Calculated properties

trimethylsilylated amorphous SiO2 (2.1 OSi(CH3)3 nm⁻², 2.1 OH nm⁻²), etch step (*O)3Si(OSi(CH3)3) + H2O(g) → (*O)2Si(OH)(OSi(CH3)3) + *OH (H2O breaking the Si-O back bond), Si site with initial Si-O bond lengths of 1.59, 1.61, 1.65 and 1.65 Å, cleavage of the 1.65 Å bond, 1.45 nm² surface cell; r2SCAN+rVV10 (remark: one patch of a glass that a learned potential made; one site of one small amorphous model); outward supercell dipole with surface-bound products minus that of the starting surface: 0.03 e Å
hydroxylated MgO(111) (13.1 bridging OH/nm²) after OH → Br exchange at 6.6 sites per nm², 0.92 nm^2 surface supercell; r2SCAN+rVV10 (remark: a rebuilt layer, which a real surface needn't reach; from a provisional projection); ⟨ICOHP⟩ of intact Mg–O back bonds, before modification, surface Mg sites taking up 1 added Br: -1.41 eV; final-state average ICOHP of the unbroken back bonds to O of surface Mg atoms having 1 added Br neighbours: -1.42 eV
Σ7 (21-30)[0001] symmetric tilt grain boundary in hcp Ru, tension ⊥ GB, T = 0 K, fixed lateral cell, 54-site bicrystal, min. width 4.3 Å, GB–GB distance 12 Å, E_cut 450 eV, ε vs. clean bicrystal length, tension > 0; r2SCAN; normal stress σ at a strain of 0%: 0.3 GPa; normal stress σ at a strain of 3%: 12.9 GPa; normal stress σ at a strain of 6%: 21.9 GPa; normal stress σ at a strain of 9%: 28.3 GPa; normal stress σ at a strain of 12%: 30.6 GPa; normal stress σ at a strain of 12.75%: 30.7 GPa
non-crystalline In–Ga–Zn oxide with [In]:[Ga]:[Zn] = 3:1:1, Zn atom (bonded to 4 O at 2.00 to 2.08 Å), defect-free quenched configuration #7; HSE06 on r2SCAN geometries (remark: such values missed their lab check; a learned potential made the glass); ⁶⁷Zn quadrupole coupling C_Q (eQV_zz/h): 19.6 MHz
Si-substituted AlP (F-43m, P-site dopant fraction 6.25%, dopant concentration 1.5×10²¹ cm⁻³), periodic charge-neutral doping, pristine r2SCAN lattice constants, SOC not included; r2SCAN (remark: not checked against measurements; its carriers are neither clearly free nor bound; the valence band edge is ill-defined); calculated mean energy of the in-gap impurity band above the valence band maximum: 0.19 eV; calculated minimum energy E_min of the impurity-derived gap states (vs. VBM): -0.05 eV; calculated upper edge of the dopant-induced band in the gap with respect to the valence-band maximum: 0.40 eV; in-gap impurity band (IB) occupancy: 59 %; percentage silicon character of the dopant-induced band in the gap: 21 %; contribution of the atoms neighboring Si to the in-gap impurity band: 16 %
first TS of Si-N bond scission by HF in aqueous solution (Si(OH)3-NHSi(NH2)3 cluster model of silicon nitride), 3 further explicit waters, etchant at 1 mol/L, associative path; at this point: Si-F forms; ωB97M-V/SMD//B3LYP-D4; Wiberg bond order (WBO) of the silicon–nitrogen bond to the leaving group: 0.52; intrinsic atomic orbital (IAO) charge on the Si center: 1.88 e; leaving N atom charge (IAO): -0.95 e; Wiberg bond index of the forming Si–F bond: 0.19
amorphous In-Ga oxide (In:Ga = 3:1), In atom (with a share of the trapped electrons; neighbours O at 2.10, 2.15 and 2.21 Å; nearest metal In at 3.07 Å; 2.59 Å from the defect) at interstitial H (charge -1; as a hydroxyl; nearest metals In at 2.6 Å, In at 2.6 Å, In at 2.9 Å, In at 3.2 Å and In at 3.5 Å); HSE06 on r2SCAN geometries (remark: such values missed their lab check, which had only other elements; a learned potential made the glass; metals trap two of the electrons, and in HSE06 such forms are almost never as stable as charge +1; the sign means little, as η is near 1); QCC C_Q for In-115: -253 MHz; quadrupolar asymmetry parameter η_Q: 0.92
non-defect Zr-O bond near the interface of a-Al2O3 covered by a-ZrO2, 1.3 Å into the amorphous ZrO2 from interface 1, total charge 0, reaction: Zr-O + H2 → Zr-H + H-O; HSE06 (remark: one path at one site in one model; an end point may not be fully relaxed; more than one step, with one saddle converged; the path dips below its end; not checked against measurements); reverse energy barrier: 0.87 eV
aqueous-phase rupture of the In–O linkage in In(OH)2(H2O)-OIn(OH)2(H2O), a cluster mimicking In2O3, by a pair of HF molecules, 3 more waters included explicitly, 1 mol dm⁻³ etchant with its components already associated, metal first takes up the new ligand; ωB97M-V/C-PCM//B3LYP-D4 (remark: this method missed its lab check; the change with temperature is unreliable; the metal has fewer neighbors than in many solids, so may react far more easily than its film; the metal may hold too few waters; ωB97M-V's barriers on metals are below measured ones; forms with a further bridge, which can be much lower, were left out); decadic logarithm of the Eyring–Polanyi rate per bond in s⁻¹ at 80 °C with the pre-formed etchant complex at 1 mol dm⁻³: 5.6
vacancy-compensated Be-doped ZrO2 (monoclinic, P21/c) with 3.12% Be on cation sites and 1.56% vacancies on O sites, epitaxially strained to the (001) plane of the polar phase at -2% biaxial strain, in its own lowest-energy orientation, single Zr31BeO63 SQS; HSE06 on r2SCAN+rVV10 geometries (remark: not checked against measurements); energy relative to the polar o-phase (Pca2_1) film: -63.7 meV per formula unit
amorphous GaZnO_x (Ga/Zn = 1/1), Zn atom (bonded to 4 O; to 3 O without the defect; 2.19 Å from the defect) at interstitial H (charge -1; as a hydroxyl; nearest metals Zn at 2.2 Å, Zn at 2.3 Å, Ga at 2.4 Å, Ga at 2.5 Å and Zn at 2.6 Å); r2SCAN (remark: such values missed their lab check; a learned potential made the glass; metals trap two of the electrons; includes a lasting rearrangement of the glass; the sign means little, as η is near 1); ⁶⁷Zn quadrupole coupling C_Q (eQV_zz/h): 11.8 MHz; quadrupolar asymmetry parameter η_Q: 0.90
α-AlF3(01-12) with one added AlF3 unit, ligand transfer F* + BCl3 → Cl* + BFCl2, which hands Cl to the added Al atom (originally bonded to 5 F; already with 1 Cl in place of as many F), 1.92 nm² cell; RPBE//r2SCAN+rVV10 (remark: not checked against measurements); binding energy of the reactant on the surface before reaction (negative if bound): 0.15 eV; E_rxn, isolated reactants to isolated products: 0.04 eV; reaction energy from the separated reactants to the adsorbed products, before desorption: 0.30 eV; reaction energy of the product desorption step: -0.26 eV
gaseous TiCl(OEt), name: chloro(ethoxo)titanium; binary-encounter-Bethe (BEB) theory on G0W0 levels//ωB97X-D3(BJ) (remark: not checked against measurements); total EI cross section (8 eV): 0.0530 Å²; total EI cross section (10 eV): 0.285 Å²; total EI cross section (12 eV): 0.857 Å²; total EI cross section (15 eV): 2.73 Å²; total EI cross section (20 eV): 6.07 Å²; total EI cross section (30 eV): 10.7 Å²
gas-phase reaction Hf(CH3O)3Cp + Si(OH)(CH3)(OSiH3)2 → Hf(OSi(CH3)(OSiH3)2)(CH3O)2Cp + CH3OH, second reactant: a molecular model of a silanol beside a methyl; surface modeled: a low-k organosilicate; ωB97X-D3(BJ); entropy change of the reaction at 298 K and 1 bar: -55.9 J/(mol K)
initially bare diamond(100), with symmetric dimers (2×1), after adsorbing 7.9 HF per nm², removal of one surface atom as CF(g), 1.01 nm^2 surface supercell; RPBE//r2SCAN+rVV10 (remark: not checked against measurements; an upper bound; r2SCAN+rVV10's magnetism here may be an artefact); removal energy at the easiest site found, with any ligands taken from the surface: 8.24 eV
reaction Rh(cod)(Cp)* → Rh(cyclo[CH2CH2CHCHCH2CHCHCH])(Cp)* + H* on Rh(211) precovered with 1.1 (Cp) per nm², 1.78 nm² cell, cod: 1,5-cyclooctadiene; harmonic transition-state theory on RPBE//rev-vdW-DF2 (remark: may be too fast, as any rise to the separated fragments isn't counted); decadic logarithm of the reactive sticking coefficient at 300 °C in the absence of blocking by the layer: -21.6
silicon monovacancy near the interface of Si3N4 with the (001) face of silicon, d = 5.4 Å into Si from interface 1, 4 bonded Si neighbours; HSE06 (remark: one site in one model); M_tot (spin) for charge state +2: 0.00 μ_B; shortest Si-Si distance across the vacancy in charge state +2: 2.80 angstrom
HfCl4 + Si2Cl6 → Hf(SiCl3)Cl3 + SiCl4 (silylation, gas phase); ωB97M-V//ωB97X-D3(BJ) (remark: not checked against measurements; an atom bridges the metal and another atom in the product); H(products) − H(reactants) at 298 K: 98.2 kJ mol⁻¹; Gibbs free energy of reaction at 100 °C and 1 bar: 93.9 kJ mol⁻¹; Gibbs free energy of reaction at 200 °C and 1 bar: 92.6 kJ mol⁻¹; Gibbs free energy of reaction at 300 °C and 1 bar: 91.1 kJ mol⁻¹; Gibbs free energy of reaction at 400 °C and 1 bar: 89.7 kJ mol⁻¹
clean m-ZrO2(001), etch step CH2F2(g) → CH2F (on 1 O and 1 Zr) + F (on 2 Zr), with the surface's Zr-O parted (CH2F2 breaking its C-F bond), 1.07 nm^2 surface supercell; RPBE//r2SCAN+rVV10 (remark: not checked against measurements; the surface is metastable, as it has a lower form); binding energy of the reactant on the surface before reaction (negative if bound): 0.03 eV; reaction energy with the separated reactants as the zero of energy: -2.12 eV
HfZrO4 (Pc), cobalt atom occupying a hafnium lattice site, polar orthorhombic phase, Hf and Zr in alternate (001) planes, charge -1, spin 2, about C1 symmetry, nucleus: Co with 6 O at 1.86 to 2.22 Å, part of the defect and with the most spin; HSE06; Voronoi spin population of the atom: 3.198 electrons; s-orbital spin population in the atom's PAW sphere: 0.003 electrons; l = 1 component of the spin population in the atom's PAW sphere: 0.018 electrons; d contribution to the site's PAW-sphere spin magnetisation: 3.144 electrons
near-interfacial C-site Si in the SiO2/4H-SiC(1-100) system, on the 4H-SiC side, 1.0 Å from interface 2, site with 4 Si nearest neighbors; TASK (remark: one site in one model; the same calculation in HSE06 missed its lab check); defect level (+1/0) above E_V of 4H-SiC: 0.20 eV
the reaction IrF* → Ir* + F* on Ir(111) precovered with 3.9 N per nm², 1.03 nm² cell; r2SCAN+rVV10//rev-vdW-DF2 (remark: the same calculation in rev-vdW-DF2 missed its lab check on clean surfaces' barriers); activation barrier relative to the adsorbed reactant: 1.49 eV; reverse barrier referenced to the products adsorbed separately: 0.32 eV; change in apparent activation energy relative to the clean surface, both measured from the gas phase: 0.78 eV
shorted FeCAP made of (001)-oriented Pca21 HfO2 and W(110) electrodes, 8 cation planes thick, bcc W strained to fit the film, abrupt single-domain model, polarization counted from cubic fluorite, polarized from bottom to top, with one O moved from the film's outermost layer into the electrode at the top interface, one per 79 Å², neutral cell; r2SCAN+rVV10 (remark: this method missed its lab check); energy to remove that O from the film and insert it into the electrode: 3.46 eV
AlN, phosphorus atom occupying an aluminum lattice site, uncharged; r2SCAN + T-matrix (remark: not checked against measurements); frequency of the lowest phonon-scattering resonance, sharp or broad, determined from scattering phase shifts: 4.5 THz
the reaction Al(acac)(CH3)2* → Al(acac)(CH3)* + CH3* on Al/Ru-terminated RuAl(110), acac: acetylacetonate; r2SCAN+rVV10//rev-vdW-DF2 (remark: the same calculation in rev-vdW-DF2 missed its lab check; the slab's lower magnetic state isn't used); activation barrier relative to the adsorbed reactant: 0.06 eV; apparent activation energy relative to the gas-phase reactant: -2.61 eV
non-crystalline In–Ga–Zn oxide with [In]:[Ga]:[Zn] = 1:1:2, O atom (bonded to 2 Ga and 1 Zn; 2.83 Å from the defect) at interstitial H (charge -1; as H on metal; nearest metals Zn at 1.6 Å, Zn at 1.9 Å, Ga at 2.5 Å, Zn at 2.6 Å and Ga at 3.0 Å); r2SCAN (remark: not checked against measurements; a learned potential made the glass; usually not the lowest form at this charge; without the cell's charged background, about 0.2 eV higher per unit of positive charge; with the core hole its sign may differ); initial-state O 1s core-level binding energy shift relative to the O average in the defect-free film: 0.19 eV; initial-state chemical shift of the O 1s XPS binding energy from the same atom's defect-free value: -0.17 eV
HBr-covered tetragonal SrTiO3(001), TiO2-terminated, at 2.5 HBr per nm², starting from the bare surface, 1.21 nm^2 surface supercell; r2SCAN+rVV10 (remark: a rebuilt layer, which a real surface needn't reach); change in vacuum level on surface modification, aligned to the potential in the slab interior: 1.08 eV
the reaction MoCp2Cl2(g) + 10/3 N2O(g) → Mo(s) + 4/3 CpH(g) + 10/3 CO(g) + 10/3 N2(g) + 2 HCl(g); optB88-vdW//rev-vdW-DF2 (remark: this method missed its lab check, putting depositions too far uphill); ΔE_el for the reaction: -3.04 eV; reaction Gibbs energy at 200 °C with all gaseous species at partial pressures of 1 bar: -7.98 eV; reaction Gibbs energy at 300 °C with all gaseous species at partial pressures of 1 bar: -8.88 eV; reaction Gibbs energy at 400 °C with all gaseous species at partial pressures of 1 bar: -9.78 eV
HF-induced splitting of Si(OH)3-OSi(OH)2F (SiO2 model cluster) at its Si–O bond under aqueous conditions, with 3 extra explicit water molecules and 1 M etchant, via an associative route; ωB97M-V/C-PCM//B3LYP-D4 (remark: this method missed its lab check); Gibbs free energy of association of the separated reactants into the reactant complex at 25 °C: 13.2 kJ mol⁻¹; ΔG(separated reactants → TS1) for Si-F formation with 2 H transfers at 25 °C: 56.7 kJ mol⁻¹; free energy of intermediate 1 (adduct) at 25 °C with respect to the separated reactants: 39.7 kJ mol⁻¹; Gibbs energy ΔG of transition state 2 (transfer of hydrogen) relative to the infinitely separated reactants at 25 °C: 35.5 kJ mol⁻¹; relative free energy at 25 °C of the adduct formed as the second intermediate, with the sum of the isolated reactants set to zero: 31.9 kJ mol⁻¹; ΔG(separated reactants → Si-O cleavage TS3) at 25 °C: 32.0 kJ mol⁻¹
hydroxylated wurtzite ZnO(0001), with 5.6 bridging OH per nm², N atom (in C6H15InN; bonded to 3 C; accepting an H bond from O) of the adsorbed product of the step O-H* + InMe2(dmp) → O-InMe(dmp)* + CH4 (dmp = 3-dimethylaminopropyl), coverage 0.92 per nm²; HSE06 ΔSCF on r2SCAN+rVV10 geometries (remark: not checked against measurements; the slab has an unscreened polarization field; the product may have lower forms); core-level N 1s binding-energy shift (relative to N bonded to 3 C and In in gaseous InMe2(dmp)): -2.36 eV
amorphous InZnO_x (In/Zn = 1/2), Zn atom (bonded to 4 O; to 5 O without the defect; 3.58 Å from the defect) at an O vacancy holding two H (charge 0; as two H on metals; the missing O was bonded to 2 In and 1 Zn; nearest metals Zn at 1.8 Å, In at 1.9 Å, In at 2.4 Å, In at 3.1 Å and Zn at 3.6 Å); HSE06 on r2SCAN geometries (remark: such values missed their lab check; a learned potential made the glass); ⁶⁷Zn quadrupole coupling C_Q (eQV_zz/h): -18.2 MHz
bond scission of adsorbed Al(CH3)3 that gives Al(CH3)2* and CH3* on the Al-terminated (100) surface of NiAl; r2SCAN+rVV10//rev-vdW-DF2 (remark: this method puts whole depositions too far uphill); reaction energy E_rxn, non-interacting separate adsorbates: -0.69 eV